Simulation summary

tetragonal RhNi2Al3 (P4/mmm) / DFT (PBEsol) / average DOS within approximately ±0.2 eV of the Fermi level: 0.372 states/eV per atom / Hill-averaged shear modulus G_H: 87.16 GPa / Young's modulus (Voigt–Reuss–Hill average): 226.0 GPa / elastic stiffness c11: 268.4 GPa / elastic stiffness c12: 134.2 GPa / elastic stiffness c13: 156.1 GPa
monoclinic La2ScTiO6 (0 1 0) surface (P21/c), 11.3 Å film / DFT (PBEsol) / average DOS within approximately ±0.2 eV of the Fermi level: 0.202 states/eV per atom / DOS spin polarization near E_F: 76.53 % / maximum local spin moment: 0.516 μB
AuCu (Pm-3m), (110) surface, 10.8 Å film / DFT (r2SCAN) / average DOS within approximately ±0.2 eV of the Fermi level: 0.320 states/eV per atom
tetragonal HfTi2Al2 (P4/mbm) / DFT (PBEsol) / average DOS within approximately ±0.2 eV of the Fermi level: 1.019 states/eV per atom / Hill-averaged shear modulus G_H: 83.97 GPa / Young's modulus (Voigt–Reuss–Hill average): 204.4 GPa / elastic stiffness c11: 231.8 GPa / elastic stiffness c12: 63.66 GPa / elastic stiffness c13: 77.95 GPa
tetragonal Pt2CuAl (1 0 0) surface (I4/mmm), 9.9 Å film / SOGGA / average DOS within approximately ±0.2 eV of the Fermi level: 0.372 states/eV per atom
trigonal LiYbCu2P2 (10-10) surface (P-3m1), 6.8 Å film / DFT (PBEsol) / average DOS within approximately ±0.2 eV of the Fermi level: 0.962 states/eV per atom
tetragonal LaUAs2 (1 1 0) surface (P4/mmm), 5.9 Å film / PBEsol+D3(BJ) / average DOS within approximately ±0.2 eV of the Fermi level: 1.682 states/eV per atom / DOS spin polarization near E_F: 90.29 % / maximum local spin moment: 2.244 μB
NiSi, (001) film, about 8 Å thick, with Pt for the outermost Ni / DFT (LDA) / average DOS within approximately ±0.2 eV of the Fermi level: 0.378 states/eV per atom
cubic ScIrBi (1 1 0) surface (F-43m), 11.3 Å film / vdW-DF-cx / average DOS within approximately ±0.2 eV of the Fermi level: 0.784 states/eV per atom
tetragonal Zr2Ni2GeSb (1 1 0) surface (I-42d), 4.2 Å film / HISS / average DOS within approximately ±0.2 eV of the Fermi level: 0.815 states/eV per atom
monoclinic Y2Nb2C3 (0 0 1) surface (C2/m), 10.9 Å film / DFT (PBEsol) / average DOS within approximately ±0.2 eV of the Fermi level: 0.527 states/eV per atom
NbFe4B2 (Cmmm), (100) surface, 6.7 Å film / DFT (PBEsol) / average DOS within approximately ±0.2 eV of the Fermi level: 0.943 states/eV per atom / DOS spin polarization near E_F: -5.31 % / maximum local spin moment: 2.300 μB
nickel monoselenide, (110) film, about 9 Å thick / BLYP / average DOS within approximately ±0.2 eV of the Fermi level: 0.919 states/eV per atom
monoclinic Ni4ZnAl (1 0 0) surface (C2/m), 7.6 Å film / GAM / average DOS within approximately ±0.2 eV of the Fermi level: 1.105 states/eV per atom
cubic IrRhZnSn (1 1 0) surface (F-43m), 6.6 Å film / DFT (PBEsol) / average DOS within approximately ±0.2 eV of the Fermi level: 0.617 states/eV per atom
tetragonal SrIrCoSi2 (I-4m2) / OFR2 / average DOS within approximately ±0.2 eV of the Fermi level: 0.322 states/eV per atom
Au2Ga5 (C2/c), (001) surface, 12.3 Å film / DFT (r2SCAN) / average DOS within approximately ±0.2 eV of the Fermi level: 0.318 states/eV per atom
Ni3ZnAl2 (P4/mmm), (110) surface, 8.1 Å film / hybrid DFT (HSE06) / average DOS within approximately ±0.2 eV of the Fermi level: 0.320 states/eV per atom
hexagonal NiSn (10-10) surface (P63/mmc), 13.6 Å film / DFT (PBEsol) / average DOS within approximately ±0.2 eV of the Fermi level: 0.557 states/eV per atom
Heusler HfPd2Sn (Fm-3m) / OFR2 / average DOS within approximately ±0.2 eV of the Fermi level: 0.403 states/eV per atom / average Fermi velocity: 5.334 10⁵ m/s
LaPd4Sn6, (001) film, about 10 Å thick (on the ordered crystal's own axes), with Ge for the outermost Sn / DFT (r2SCAN) (remark: doubtful) / average DOS within approximately ±0.2 eV of the Fermi level: 0.330 states/eV per atom
trigonal RuNi3Cu2 (11-20) surface (P3m1), 7.6 Å film / DFT (PBEsol) / average DOS within approximately ±0.2 eV of the Fermi level: 1.348 states/eV per atom / DOS spin polarization near E_F: -45.52 % / maximum local spin moment: 0.749 μB
Zr3RhCo2Ga3, (10-10) film, about 12 Å thick (on the ordered crystal's own axes), with Fe for the outermost Co / DFT (r2SCAN) / average DOS within approximately ±0.2 eV of the Fermi level: 0.753 states/eV per atom
tetragonal BaCaLa (1 0 0) surface (P4/nmm), 9.8 Å film / hybrid DFT (HSE06) / average DOS within approximately ±0.2 eV of the Fermi level: 1.186 states/eV per atom
orthorhombic Ag5Cu4 (Fmmm) / r2SCAN+D4 / average DOS within approximately ±0.2 eV of the Fermi level: 0.270 states/eV per atom
orthorhombic FeNi5 (0 1 0) surface (Cmmm), 5.2 Å film / HSEsol (remark: doubtful) / average DOS within approximately ±0.2 eV of the Fermi level: 0.290 states/eV per atom / DOS spin polarization near E_F: -31.58 %
orthorhombic TiIr2 (0 1 0) surface (Cmmm), 11.8 Å film / optB88-vdW / average DOS within approximately ±0.2 eV of the Fermi level: 0.771 states/eV per atom
L12 Ni3Fe (Pm-3m) / optPBE-vdW / average DOS within approximately ±0.2 eV of the Fermi level: 0.782 states/eV per atom / average Fermi velocity: 2.777 10⁵ m/s / DOS spin polarization near E_F: -61.31 % / maximum local spin moment: 2.804 μB [measured: ordered moment = 3 μB (for Fe, ordered alloy, approximate value, neutron scattering)]
hexagonal LaAuGe (11-20) surface (P-6m2), 11.0 Å film / hybrid DFT (HSE06) / average DOS within approximately ±0.2 eV of the Fermi level: 0.427 states/eV per atom
monoclinic Mg5HfAu6 (1 0 0) surface (C2/m), 13.9 Å film / SG4 / average DOS within approximately ±0.2 eV of the Fermi level: 0.388 states/eV per atom
trigonal NaLiCuF6 (P312) / r2SCAN+D3(BJ)-ATM / average DOS within approximately ±0.2 eV of the Fermi level: 0.586 states/eV per atom / DOS spin polarization near E_F: 100 % / maximum local spin moment: 0.639 μB
monoclinic PtAg3 (0 1 0) surface (C2/m), 7.1 Å film / hybrid DFT (HSE06) / average DOS within approximately ±0.2 eV of the Fermi level: 0.201 states/eV per atom